A Ge(Zr)-Sc(Zr) pair in monoclinic zirconia (charge 0, spin 1/2, about C1 symmetry, nucleus: Zr with 7 O at 2.04 to 2.33 Å, 2.17 Å from the atom with the most spin) was studied in DD-PBE0 on HSE06 geometries (remark: a lower, rearranged state exists), where its ⁹¹Zr quadrupole coupling constant C_Q equals -36.8 MHz and its integrated spin magnetization in the atom's Voronoi volume equals -0.017 electrons.
A Ga(Hf)-V(O) pair in HZO (Pc) (polar orthorhombic phase, Hf and Zr in alternate (001) planes, charge -2, spin 1/2, on the O site with 2 Hf and 1 Zr at a mean 2.11 Å, about C1 symmetry, nucleus: Zr with 7 O at 2.05 to 2.30 Å, with the most spin) was studied in r²SCAN on HSE06 geometries (remark: not checked against measurements), where its ⁹¹Zr quadrupole coupling constant C_Q equals 24.1 MHz.
Within HSE06, F on O's site next to a vacancy of Si in ZrSiO4 (I41/amd) (charge 0, spin 1/2, about Cs symmetry, nucleus: Zr with 8 O at 2.14 to 2.20 Å, 2.16 Å from the atom with the most spin) is found to have a ⁹¹Zr quadrupole coupling constant C_Q of 1.41 MHz, a quadrupole asymmetry parameter of 0.77, an integrated spin magnetization in the atom's Voronoi volume of -0.018 electrons, a PAW-sphere s spin population of the atom of -0.003 electrons, a p-orbital spin population in the atom's PAW sphere of -0.001 electrons and a N_d↑ − N_d↓ in the atom's PAW sphere of -0.014 electrons.